Relaxed structures from a DFT study of a free-standing (101) film of 6 cation layers cut from tetragonal (P42/nmc) Hf0.5Zr0.5O2; indexed on a 3.6 × 3.6 × 5.2 Å cell, Hf and Zr in alternate planes, bare, doped with 1 Y for Hf and 1 interstitial H per 45 Å² cell

They can include metastable forms, forms that only their symmetry keeps from distorting, and reference structures, such as a clean host or a free molecule. Many lattices were held, and may come from another functional. Learned potentials proposed many of the starting structures, and made any amorphous part.

A film (1 H, 11 Hf, 48 O, 1 Y and 12 Zr atoms), relaxed in r2SCAN+rVV10:
73
Lattice="7.1594 0 0 3.5797 6.2971 0 0 0 31.6" pbc="T T F"
O 3.577 0.24 6.997
O 7.155 0.239 7
O 5.363 3.733 7.187
O 8.944 3.731 7.189
Hf 3.575 4.651 7.824
Hf 7.154 4.652 7.824
Zr 1.781 1.415 7.909
Zr 5.36 1.411 7.906
O 3.574 2.321 8.492
O 7.151 2.325 8.486
O 5.367 5.832 8.732
O 8.943 5.832 8.732
O 3.575 4.443 9.888
O 7.155 4.442 9.89
O 1.781 1.675 10.135
O 5.366 1.671 10.138
Hf 3.574 2.557 10.73
Hf 7.152 2.559 10.726
Zr 5.364 5.671 10.788
Zr 8.944 5.676 10.788
O 3.572 0.266 11.365
O 7.156 0.26 11.377
O 5.361 3.775 11.62
O 8.947 3.773 11.616
O 3.579 2.362 12.815
O 7.15 2.365 12.807
O 5.368 5.918 13.116
O 8.941 5.925 13.107
Hf 3.574 0.495 13.689
Hf 7.155 0.498 13.684
Zr 5.367 3.626 13.711
Zr 8.942 3.623 13.695
O 3.567 4.496 14.293
O 7.162 4.486 14.306
O 1.775 1.745 14.56
O 5.374 1.736 14.568
O 3.559 0.313 15.745
O 7.172 0.311 15.759
O 5.358 3.897 16.035
O 8.952 3.863 16.053
Zr 1.781 1.591 16.64
Zr 5.366 1.567 16.642
Hf 3.568 4.738 16.611
Hf 7.165 4.734 16.644
O 3.59 2.447 17.25
O 7.136 2.468 17.212
O 5.392 5.974 17.503
O 8.92 5.997 17.494
O 3.508 4.588 18.681
O 7.243 4.55 18.729
O 1.765 1.856 18.938
O 5.376 1.782 18.995
Hf 3.581 2.69 19.539
Zr 5.337 5.844 19.541
Hf 7.135 2.664 19.6
Zr 8.95 5.796 19.614
O 3.52 0.446 20.168
O 7.184 0.426 20.184
O 5.341 3.947 20.325
O 9.022 3.853 20.519
O 3.836 2.484 21.591
O 7.016 2.609 21.672
O 8.862 6.037 21.841
O 5.442 5.89 21.877
Hf 3.535 0.644 22.367
Zr 5.38 3.842 22.408
Y 7.185 0.582 22.594
Zr 8.908 3.755 22.573
O 3.557 4.575 23.234
O 1.941 1.822 23.295
O 7.178 4.637 23.316
O 5.212 1.752 23.665
H 5.044 1.879 24.603

A film (1 H, 11 Hf, 48 O, 1 Y and 12 Zr atoms), relaxed in r2SCAN+rVV10:
73
Lattice="7.1594 0 0 3.5797 6.2971 0 0 0 31.7" pbc="T T F"
O 3.593 0.257 7.021
O 7.167 0.257 7.021
O 8.959 3.748 7.214
O 5.38 3.751 7.211
Hf 3.591 4.669 7.849
Hf 7.169 4.669 7.848
Zr 1.799 1.436 7.933
Zr 5.379 1.427 7.929
O 3.591 2.342 8.512
O 7.167 2.341 8.514
O 8.96 5.85 8.757
O 5.379 5.851 8.754
O 3.59 4.46 9.913
O 7.17 4.461 9.912
O 1.801 1.694 10.158
O 5.379 1.688 10.163
Hf 3.591 2.577 10.752
Hf 7.168 2.576 10.752
Zr 5.38 5.689 10.809
Zr 8.96 5.694 10.815
O 3.586 0.281 11.396
O 7.174 0.283 11.394
O 5.381 3.794 11.643
O 8.959 3.79 11.641
O 3.596 2.383 12.834
O 7.164 2.382 12.836
O 5.379 5.932 13.143
O 8.961 5.946 13.131
Hf 3.587 0.516 13.713
Hf 7.173 0.517 13.712
Zr 5.38 3.647 13.734
Zr 8.961 3.636 13.719
O 3.579 4.507 14.331
O 7.182 4.51 14.325
O 1.802 1.765 14.585
O 5.378 1.753 14.591
O 3.561 0.332 15.777
O 7.199 0.334 15.774
O 5.383 3.919 16.053
O 8.958 3.867 16.085
Hf 3.581 4.755 16.647
Hf 7.18 4.754 16.644
Zr 1.8 1.614 16.682
Zr 5.382 1.59 16.656
O 3.623 2.476 17.262
O 7.139 2.47 17.274
O 5.373 5.989 17.536
O 8.964 6.01 17.483
O 3.499 4.582 18.733
O 7.256 4.586 18.721
O 5.378 1.751 19.044
O 1.806 1.926 18.955
Hf 3.611 2.69 19.608
Hf 7.157 2.694 19.62
Zr 5.385 5.773 19.566
Zr 8.96 5.834 19.599
O 3.506 0.433 20.211
O 7.258 0.444 20.191
O 5.388 3.893 20.331
O 8.93 3.942 20.577
O 5.386 0.048 21.704
O 3.644 2.526 21.691
O 7.094 2.516 21.73
O 5.38 5.94 21.877
Zr 7.224 0.55 22.419
Hf 3.548 0.574 22.416
Zr 8.952 3.665 22.605
Y 5.37 3.781 22.574
O 3.393 4.822 23.247
O 7.36 4.846 23.232
O 1.822 1.722 23.376
O 5.242 1.584 23.721
H 5.202 1.507 24.679

A film (1 H, 11 Hf, 48 O, 1 Y and 12 Zr atoms), relaxed in r2SCAN+rVV10:
73
Lattice="7.1594 0 0 3.5797 6.2971 0 0 0 30.7" pbc="T T F"
O 3.54 0.255 7.006
O 7.107 0.255 7.024
O 8.898 3.743 7.21
O 5.307 3.752 7.201
Hf 3.526 4.664 7.839
Hf 7.102 4.671 7.845
Zr 1.721 1.438 7.93
Zr 5.304 1.422 7.919
O 3.524 2.328 8.519
O 7.095 2.351 8.494
O 5.332 5.849 8.748
O 8.886 5.845 8.749
O 3.527 4.459 9.898
O 7.11 4.457 9.917
O 1.718 1.693 10.151
O 5.322 1.681 10.158
Hf 3.524 2.57 10.747
Hf 7.095 2.576 10.748
Zr 5.312 5.685 10.805
Zr 8.888 5.692 10.805
O 3.516 0.298 11.366
O 7.105 0.257 11.414
O 5.303 3.791 11.636
O 8.913 3.785 11.637
O 3.547 2.378 12.842
O 7.096 2.38 12.816
O 5.335 5.923 13.142
O 8.865 5.936 13.122
Hf 3.52 0.52 13.714
Hf 7.1 0.501 13.697
Zr 5.297 3.64 13.733
Zr 8.89 3.648 13.709
O 3.502 4.538 14.274
O 7.106 4.458 14.38
O 5.347 1.744 14.593
O 1.729 1.764 14.56
O 3.541 0.327 15.753
O 7.157 0.315 15.772
O 5.233 3.899 16.057
O 8.946 3.87 16.11
Zr 1.684 1.624 16.626
Hf 7.081 4.713 16.644
Zr 5.295 1.585 16.658
Hf 3.506 4.793 16.702
O 7.059 2.531 17.087
O 3.507 2.367 17.404
O 5.378 5.996 17.472
O 8.948 6.025 17.521
O 3.68 4.556 18.806
O 7.075 4.577 18.755
O 1.544 1.786 18.95
O 5.364 1.951 19.223
Zr 5.32 5.864 19.492
Hf 3.368 2.615 19.587
Y 8.869 5.844 19.733
Zr 7.094 2.796 19.882
O 3.313 0.609 20.404
O 7.271 0.274 20.611
O 8.986 3.742 20.609
O 5.829 4.402 20.931
O 4.02 2.719 21.586
H 5.653 5.683 21.836
O 7.18 2.465 21.937
O 8.752 5.98 22.075
Hf 6.942 0.481 22.63
Hf 3.677 1.079 22.621
O 5.481 6.241 22.638
Zr 8.892 3.817 22.76
Zr 5.493 3.721 22.895
O 3.57 4.785 23.315
O 5.411 1.719 23.62
O 2.37 2.199 23.665
O 7.202 4.372 23.694

A film (1 H, 11 Hf, 48 O, 1 Y and 12 Zr atoms), relaxed in r2SCAN+rVV10:
73
Lattice="7.1594 0 0 3.5797 6.2971 0 0 0 30.9" pbc="T T F"
O 3.606 0.145 7.011
O 7.159 0.147 7.011
O 5.351 3.648 7.204
O 8.924 3.635 7.214
Hf 3.565 4.563 7.842
Hf 7.139 4.562 7.846
Zr 1.739 1.344 7.933
Zr 5.314 1.312 7.913
O 3.551 2.235 8.501
O 7.119 2.225 8.514
O 5.367 5.752 8.746
O 8.949 5.742 8.756
O 3.579 4.35 9.906
O 7.153 4.351 9.908
O 1.767 1.601 10.157
O 5.324 1.579 10.163
Hf 7.115 2.461 10.746
Hf 3.552 2.477 10.764
Zr 5.329 5.582 10.798
Zr 8.92 5.604 10.809
O 3.535 0.158 11.414
O 7.132 0.191 11.358
O 5.362 3.694 11.646
O 8.96 3.699 11.644
O 3.619 2.269 12.846
O 7.154 2.266 12.819
O 5.287 5.829 13.143
O 8.945 5.889 13.136
Hf 3.514 0.371 13.694
Hf 7.123 0.445 13.75
Zr 5.321 3.569 13.743
Zr 8.886 3.552 13.696
O 7.131 4.452 14.161
O 3.497 4.379 14.398
O 1.787 1.665 14.559
O 5.465 1.709 14.664
O 3.583 0.186 15.748
O 7.268 0.219 15.837
O 8.782 3.782 16.113
O 5.39 4.035 16.089
Zr 1.733 1.548 16.616
Hf 3.463 4.59 16.633
Zr 5.319 1.467 16.691
Hf 7.103 4.756 16.827
O 3.571 2.455 16.881
O 7.055 2.369 17.38
O 8.977 5.872 17.53
O 5.643 6.179 17.794
H 1.905 3.329 18.5
O 3.77 4.371 18.756
O 1.88 2.442 18.888
O 5.131 1.81 19.04
O 7.153 4.514 18.961
Zr 6.945 2.548 19.654
Zr 5.275 5.598 19.715
O 7.305 0.537 19.828
Y 8.879 5.889 19.772
Hf 3.615 2.719 20.091
O 3.24 0.618 20.461
O 5.396 3.728 20.753
O 9.393 4.081 20.953
O 7.495 2.389 21.671
O 5.083 5.913 22.026
O 5.348 0.248 22.069
O 3.729 2.495 22.184
Hf 3.286 0.486 22.547
Zr 8.993 3.634 22.848
Hf 7.071 0.855 22.911
Zr 5.237 3.834 22.905
O 7.19 4.802 23.217
O 3.459 4.693 23.636
O 1.851 1.644 23.65
O 5.991 2.251 23.889

A film (1 H, 11 Hf, 48 O, 1 Y and 12 Zr atoms), relaxed in r2SCAN+rVV10:
73
Lattice="7.1594 0 0 3.5797 6.2971 0 0 0 31" pbc="T T F"
O 3.563 0.231 6.99
O 7.118 0.232 7.013
O 5.319 3.73 7.186
O 8.913 3.716 7.196
Hf 3.541 4.639 7.826
Hf 7.114 4.648 7.831
Zr 1.73 1.424 7.918
Zr 5.314 1.39 7.904
O 3.537 2.301 8.51
O 7.105 2.331 8.477
O 5.349 5.828 8.731
O 8.897 5.819 8.739
O 3.542 4.437 9.883
O 7.121 4.433 9.905
O 1.726 1.672 10.137
O 5.339 1.656 10.147
Hf 3.537 2.545 10.738
Hf 7.107 2.556 10.737
Zr 5.326 5.663 10.784
Zr 8.9 5.672 10.795
O 3.526 0.28 11.343
O 7.121 0.229 11.411
O 5.311 3.771 11.623
O 8.927 3.763 11.624
O 3.561 2.352 12.832
O 7.101 2.36 12.802
O 5.359 5.897 13.131
O 8.87 5.92 13.107
Hf 3.531 0.5 13.709
Hf 7.12 0.471 13.682
Zr 5.317 3.634 13.719
Zr 8.905 3.63 13.694
O 3.513 4.526 14.228
O 7.13 4.434 14.39
O 1.733 1.751 14.545
O 5.357 1.715 14.572
O 3.514 0.316 15.753
O 7.203 0.276 15.766
O 5.232 3.905 16.046
O 8.985 3.845 16.128
Zr 1.704 1.595 16.617
Zr 5.309 1.574 16.605
Hf 7.106 4.679 16.673
Hf 3.525 4.781 16.734
O 7.056 2.51 16.989
O 3.553 2.355 17.429
O 5.403 5.971 17.538
O 8.95 6.039 17.496
O 7.197 4.462 18.774
O 3.62 4.566 18.84
O 1.532 1.881 18.882
O 5.399 1.98 19.315
Hf 3.377 2.574 19.541
Zr 5.318 5.911 19.559
Y 8.901 5.816 19.705
Zr 7.14 2.749 19.971
O 3.365 0.584 20.127
O 7.293 0.476 20.587
O 9.101 3.613 20.769
O 5.723 4.32 20.83
H 4.961 1.979 21.322
O 4.236 2.391 21.817
O 8.753 6.043 21.952
O 7.072 2.589 22.168
Hf 6.944 0.495 22.694
O 5.412 6.235 22.689
Zr 8.88 3.792 22.838
Zr 5.494 4.168 22.778
Hf 3.751 0.724 23.186
O 3.524 4.741 23.254
O 2.461 2.225 23.744
O 7.268 4.815 23.704
O 5.53 1.182 24.01

A film (1 H, 11 Hf, 48 O, 1 Y and 12 Zr atoms), relaxed in r2SCAN+rVV10:
73
Lattice="7.1594 0 0 3.5797 6.2971 0 0 0 30.7" pbc="T T F"
O 3.578 0.209 6.996
O 7.18 0.212 7.018
O 5.398 3.699 7.203
O 8.992 3.71 7.195
Hf 3.61 4.622 7.833
Hf 7.195 4.628 7.839
Zr 1.845 1.375 7.912
Zr 5.429 1.401 7.925
O 3.619 2.281 8.516
O 7.207 2.311 8.486
O 5.405 5.802 8.746
O 8.955 5.81 8.741
O 3.605 4.417 9.89
O 7.187 4.415 9.912
O 5.426 1.653 10.147
O 1.817 1.639 10.153
Hf 3.618 2.528 10.743
Hf 7.206 2.536 10.744
Zr 8.985 5.644 10.798
Zr 5.41 5.652 10.8
O 7.193 0.213 11.413
O 3.623 0.259 11.356
O 5.38 3.746 11.632
O 8.995 3.75 11.634
O 3.595 2.338 12.841
O 7.2 2.34 12.809
O 5.436 5.897 13.118
O 8.959 5.884 13.138
Hf 3.618 0.481 13.711
Hf 7.197 0.46 13.694
Zr 5.405 3.608 13.704
Zr 8.997 3.602 13.731
O 3.634 4.504 14.265
O 7.189 4.414 14.383
O 1.787 1.706 14.588
O 5.415 1.726 14.561
O 3.596 0.29 15.745
O 7.144 0.277 15.774
O 5.343 3.832 16.11
O 9.069 3.863 16.057
Zr 5.455 1.588 16.627
Hf 7.212 4.677 16.645
Zr 1.839 1.545 16.651
Hf 3.631 4.758 16.7
O 7.238 2.498 17.073
O 3.629 2.315 17.41
O 5.362 5.989 17.521
O 8.909 5.962 17.474
O 3.464 4.53 18.796
O 7.219 4.533 18.758
O 5.622 1.745 18.971
O 1.743 1.901 19.251
Zr 8.975 5.821 19.495
Zr 3.768 2.576 19.6
Y 5.414 5.818 19.741
Hf 7.199 2.794 19.898
O 3.824 0.554 20.423
O 7.005 0.172 20.65
O 5.334 3.713 20.615
O 8.468 4.328 20.919
O 3.153 2.682 21.624
H 8.628 5.629 21.834
O 7.124 2.402 21.927
O 5.537 5.936 22.097
Hf 7.342 0.425 22.65
Hf 3.457 1.026 22.645
O 8.795 6.149 22.659
Zr 5.384 3.758 22.772
Zr 8.789 3.671 22.902
O 3.568 4.728 23.348
O 1.727 1.677 23.635
O 4.8 2.116 23.678
O 7.077 4.299 23.704

A film (1 H, 11 Hf, 48 O, 1 Y and 12 Zr atoms), relaxed in r2SCAN+rVV10:
73
Lattice="7.1594 0 0 3.5797 6.2971 0 0 0 31" pbc="T T F"
O 6.684 5.989 7.008
O 7.169 0.258 7.091
O 2.021 3.507 7.227
O 5.388 3.485 7.625
Zr 1.949 1.098 7.868
Hf 7.419 4.371 7.972
Hf 3.612 4.625 8.019
Zr 5.71 1.429 8.193
O 8.971 5.7 8.692
O 3.666 1.64 8.81
O 7.478 2.314 8.755
O 4.938 5.893 9.145
O 3.175 3.989 9.918
O 7.166 4.533 9.985
O 5.697 1.446 10.296
O 1.849 1.577 10.922
Hf 3.83 2.318 10.923
Zr 9.092 5.527 10.866
Hf 7.299 2.656 11.018
Zr 5.619 5.736 11.11
O 5.403 3.699 11.611
O 3.892 0.285 11.665
O 3.644 5.904 11.81
O 8.503 3.968 12.09
O 6.744 1.993 12.893
O 3.581 2.537 12.96
O 5.678 5.764 13.29
Zr 5.497 3.548 13.802
Hf 0.245 0.333 13.91
O 8.99 5.896 13.868
Hf 3.694 0.664 14.007
Zr 9.18 3.756 14.092
O 1.804 1.723 14.608
O 3.874 4.584 14.643
O 7.201 3.934 14.781
O 4.914 2.002 15.059
O 3.197 0.027 15.886
O 7.111 0.522 15.922
O 9.237 3.809 16.282
Zr 1.905 1.564 16.797
O 5.386 3.917 16.877
Hf 7.371 4.625 16.91
Zr 5.575 1.773 17.037
Hf 3.683 4.993 16.987
O 7.405 2.58 17.516
O 8.925 6.028 17.601
O 3.611 2.003 17.788
O 1.357 0.019 17.959
O 3.291 4.467 18.98
O 7.196 4.745 18.993
O 5.675 1.776 19.262
Zr 8.981 5.894 19.73
O 1.764 1.992 19.814
Zr 3.763 2.639 19.913
Hf 7.215 2.956 20.142
Y 5.441 5.97 20.081
O 3.874 0.637 20.76
O 5.329 3.835 20.831
O 6.963 0.07 20.969
O 8.431 4.418 21.174
O 3.252 2.82 21.962
O 7.062 2.439 22.135
H 8.598 5.781 22.105
O 5.53 6.028 22.408
Hf 7.313 0.502 22.935
Hf 3.45 1.128 22.962
Zr 5.321 3.818 23.024
O 8.756 6.186 22.987
Zr 8.755 3.783 23.158
O 3.553 4.816 23.662
O 1.701 1.792 23.89
O 4.821 2.175 23.992
O 7.032 4.325 23.956

A film (1 H, 11 Hf, 48 O, 1 Y and 12 Zr atoms), relaxed in r2SCAN+rVV10:
73
Lattice="7.1594 0 0 3.5797 6.2971 0 0 0 30.9" pbc="T T F"
O 0.313 0.216 7.014
O 3.597 0.33 7.268
O 5.41 3.725 7.339
O 8.92 3.902 7.26
Hf 7.177 4.663 7.927
Zr 1.725 1.314 8.026
Hf 3.555 4.729 8.015
Zr 5.22 1.615 8.104
O 3.493 2.534 8.591
O 7.146 2.305 8.668
O 9.182 5.992 8.858
O 5.329 5.798 8.953
O 7.332 4.515 9.926
O 3.551 4.521 10.177
O 1.823 1.664 10.298
O 5.254 1.754 10.265
Hf 7.156 2.63 10.824
Hf 3.509 2.627 10.915
Zr 8.94 5.721 10.914
Zr 5.299 5.776 11.016
O 7.111 0.472 11.51
O 3.566 0.215 11.623
O 5.54 3.829 11.698
O 8.839 3.786 11.77
O 3.622 2.535 12.932
O 7.153 2.5 13
O 5.121 5.764 13.333
O 9.156 5.76 13.391
Zr 5.414 3.63 13.77
Hf 7.133 0.698 13.892
Zr 8.877 3.661 13.871
Y 3.573 0.49 13.968
O 7.118 4.492 14.611
O 1.714 1.775 14.809
O 5.457 1.788 14.837
O 3.607 4.066 14.831
H 3.664 5.044 15.048
O 0.056 0.033 15.847
O 3.575 0.352 16.21
O 8.866 3.844 16.478
O 5.409 3.819 16.626
Zr 1.783 1.573 16.945
Zr 5.285 1.606 16.976
Hf 7.145 4.765 16.992
Hf 3.543 4.655 17.158
O 7.139 2.206 17.629
O 3.52 2.492 17.595
O 5.26 6.017 17.903
O 9.079 6.011 17.883
O 7.225 4.54 19.035
O 3.569 4.543 19.178
O 5.272 1.8 19.349
O 1.792 1.852 19.407
Hf 7.084 2.64 19.879
Hf 3.54 2.671 20.043
Zr 5.285 5.801 19.976
Zr 8.922 5.814 19.996
O 7.115 0.457 20.534
O 3.51 0.346 20.625
O 5.413 3.899 20.806
O 9.054 3.963 20.927
O 7.203 2.562 21.934
O 3.701 2.457 22.068
O 5.251 5.997 22.225
O 8.926 6.182 22.268
Hf 3.412 0.517 22.778
Hf 7.092 0.78 22.848
Zr 5.375 3.698 22.927
Zr 8.988 3.73 22.96
O 7.168 4.745 23.526
O 3.558 4.601 23.607
O 1.825 1.767 23.703
O 5.706 1.952 23.886

A film (1 H, 11 Hf, 48 O, 1 Y and 12 Zr atoms), relaxed in r2SCAN+rVV10:
73
Lattice="7.1594 0 0 3.5797 6.2971 0 0 0 30.7" pbc="T T F"
O 7.108 0.27 6.996
O 3.577 0.263 7.065
O 5.385 3.745 7.214
O 8.924 3.75 7.206
Hf 7.153 4.659 7.847
Zr 1.805 1.446 7.938
Zr 5.384 1.424 7.934
Hf 3.574 4.683 7.855
O 3.571 2.391 8.473
O 7.173 2.317 8.567
O 5.303 5.857 8.742
O 8.982 5.829 8.763
O 7.119 4.475 9.893
O 3.602 4.456 9.953
O 5.331 1.695 10.135
O 1.833 1.669 10.166
Hf 3.584 2.58 10.73
Hf 7.168 2.557 10.776
Zr 5.353 5.675 10.809
Zr 8.952 5.677 10.81
O 7.131 0.339 11.292
O 3.592 0.25 11.449
O 8.877 3.79 11.629
O 5.439 3.747 11.667
O 3.516 2.423 12.79
O 7.278 2.298 12.93
O 9.007 5.928 13.141
O 5.282 5.998 13.06
Hf 3.543 0.504 13.599
Zr 5.364 3.627 13.748
Zr 8.947 3.585 13.745
Hf 7.13 0.475 13.779
O 7.128 4.574 14.01
O 3.599 4.524 14.383
O 5.264 1.763 14.59
O 2.07 1.652 14.738
H 8.344 5.821 15.413
O 3.999 0.039 15.727
O 7.119 0.529 15.851
O 8.757 3.853 16.024
O 5.528 3.77 16.11
Zr 1.687 1.643 16.774
Zr 5.409 1.634 16.755
Y 3.591 4.73 16.75
Hf 7.111 4.644 16.989
O 3.544 2.362 17.317
O 7.174 2.5 17.548
O 5.552 6.037 17.548
O 8.966 5.992 17.746
O 3.778 4.558 19.002
O 7.135 4.585 18.984
O 1.774 1.745 19.188
O 5.37 1.916 19.158
Hf 3.538 2.645 19.709
Zr 5.386 5.818 19.836
Zr 8.931 5.79 19.791
Hf 7.162 2.67 19.881
O 7.101 0.429 20.433
O 3.627 0.457 20.39
O 8.962 3.881 20.588
O 5.641 3.965 20.81
O 3.66 2.604 21.741
O 7.375 2.444 21.936
O 5.384 6.205 22.03
O 8.905 5.944 22.06
Hf 7.039 0.508 22.603
Hf 3.579 0.779 22.637
Zr 9.006 3.688 22.742
Zr 5.476 3.734 22.809
O 7.187 4.624 23.447
O 3.67 4.751 23.36
O 5.438 1.746 23.495
O 2.224 1.943 23.704

A film (1 H, 11 Hf, 48 O, 1 Y and 12 Zr atoms), relaxed in r2SCAN+rVV10:
73
Lattice="7.1594 0 0 3.5797 6.2971 0 0 0 30.9" pbc="T T F"
O 3.458 0.182 6.976
O 7.228 0.213 7.129
O 9.045 3.858 7.132
O 5.385 3.662 7.231
Hf 3.622 4.593 7.814
Zr 1.9 1.228 7.929
Hf 7.262 4.624 7.92
Zr 5.526 1.514 7.988
O 7.308 2.414 8.385
O 3.603 2.29 8.561
O 5.504 5.718 8.839
O 8.858 5.865 8.803
O 3.57 4.473 9.887
O 5.52 1.828 10.083
O 7.26 4.327 10.073
O 1.776 1.599 10.185
Hf 3.639 2.564 10.704
Zr 9.027 5.462 10.834
Hf 7.262 2.477 10.869
Zr 5.339 5.639 10.897
O 3.687 0.311 11.007
O 7.113 0.238 11.459
O 5.207 3.763 11.716
O 9.175 3.613 11.759
H 3.812 0.755 11.907
O 3.871 1.929 12.791
O 7.169 2.503 12.953
O 5.6 6.022 13.021
O 8.659 5.745 13.15
Y 7.136 0.362 13.803
Zr 5.273 3.421 13.765
Zr 8.778 3.685 13.914
O 3.55 4.347 14.074
Hf 3.547 0.409 14.171
O 6.929 4.473 14.656
O 1.988 1.807 14.85
O 5.324 1.601 14.864
O 0.346 0.014 15.949
O 8.933 4.256 16.135
O 3.592 0.264 16.26
O 5.111 3.771 16.333
Hf 6.962 4.533 16.833
Zr 1.658 1.334 16.885
Zr 5.169 1.678 16.963
O 7.122 2.427 17.021
Hf 3.461 4.74 17.115
O 3.308 2.506 17.604
O 5.409 5.78 17.943
O 9.335 6.261 18.003
O 7.556 4.315 18.83
O 5.329 2.353 19.134
O 1.48 1.739 19.238
O 3.564 4.568 19.271
Hf 3.348 2.553 19.775
Zr 8.801 5.635 19.889
O 3.521 0.446 20.006
Zr 5.146 5.963 19.983
Hf 7.035 2.755 20.081
O 6.86 0.55 20.62
O 8.953 3.74 20.908
O 5.818 4.288 21.006
O 3.99 2.417 21.748
O 1.719 0.332 22.149
O 8.636 5.989 22.145
O 7.16 2.563 22.221
Hf 6.831 0.556 22.695
Zr 5.366 3.686 22.924
Hf 3.467 0.908 22.995
Zr 8.742 3.892 22.961
O 3.572 4.848 23.304
O 6.97 4.774 23.703
O 5.372 1.705 23.8
O 2.335 2.297 23.924

A film (1 H, 11 Hf, 48 O, 1 Y and 12 Zr atoms), relaxed in r2SCAN+rVV10:
73
Lattice="7.1594 0 0 3.5797 6.2971 0 0 0 31.1" pbc="T T F"
O 10.18 6.072 6.986
O 5.371 4.082 7.277
O 9.081 3.495 7.425
O 3.489 0.14 7.469
Hf 7.21 4.306 8.002
Zr 5.428 0.933 8.074
O 7.12 2.155 8.082
Hf 3.63 4.548 8.113
Zr 1.959 1.503 8.212
O 3.844 2.362 8.73
O 8.871 5.474 9.128
O 4.84 6.049 9.145
O 6.69 4.052 9.951
O 5.676 1.462 10.317
O 1.805 2.12 10.263
O 3.546 4.346 10.442
Hf 3.867 2.352 10.798
Zr 5.43 5.395 10.999
O 3.57 0.222 11.059
Zr 9.148 5.705 11.163
Hf 7.229 2.504 11.265
O 0.267 0.351 11.779
O 5.34 3.45 12.028
O 8.408 4.046 12.145
H 2.437 1.36 12.483
O 3.058 2.033 12.81
O 5.371 0.131 13.287
O 5.659 5.8 13.325
O 7.127 2.323 13.442
Hf 0.205 0.299 13.981
O 3.574 4.459 13.976
Zr 8.98 3.451 14.1
Zr 5.557 3.71 14.138
Hf 3.681 0.437 14.333
O 7.39 4.619 14.747
O 1.834 1.504 14.908
O 4.8 2.074 15.1
O 6.749 0.111 15.942
O 5.349 4.543 16.185
O 9.186 3.861 16.318
O 3.645 0.283 16.405
O 7.036 2.565 17.002
Hf 7.336 4.597 17.001
Zr 5.431 1.385 17.068
Y 1.937 1.68 17.126
Zr 3.661 4.786 17.289
O 3.916 2.675 17.791
O 8.941 5.786 18.082
O 4.864 6.228 18.241
O 6.752 4.34 18.984
O 1.804 2.411 19.344
O 5.683 1.749 19.387
O 3.522 4.596 19.539
Hf 3.795 2.584 19.947
O 3.612 0.477 20.122
Zr 5.489 5.648 20.074
Zr 9.161 5.99 20.174
Hf 7.264 2.784 20.282
O 7.446 0.594 20.819
O 5.36 3.751 21.084
O 8.431 4.34 21.213
O 3.148 2.446 21.93
O 5.412 0.376 22.317
O 5.672 6.013 22.328
O 7.137 2.591 22.428
Hf 7.472 0.583 22.882
Zr 8.928 3.719 23.11
Zr 5.565 3.923 23.148
Hf 3.669 0.95 23.187
O 3.564 4.881 23.481
O 7.33 4.801 23.906
O 1.773 1.728 23.986
O 4.803 2.335 24.114
